Computed values

HSE06 gives the Sc_Ba defect in tetragonal perovskite barium titanium oxide (1/8 substitution) (remark: doubtful: it includes the strain energy of another functional's geometry) a substitution energy of 0.69 eV.
BEEF-vdW predicts that Bi substituting for Ti (site 1 of 3) in MgTi5N6 (C2/m) (1 in 15) (remark: doubtful: it includes the strain energy of another functional's geometry) has a substitution energy of 8.61 eV.
PBEsol predicts that the Si_As defect in Al₄AsN₂P (P3m1) (1/4 substitution) has a substitution energy of 1.08 eV.
vdW-DF-cx gives the Cd_Ga defect in niobium gallium carbide MAX phase (1/8 substitution) (remark: doubtful: it includes the strain energy of another functional's geometry) a substitution energy of 0.90 eV.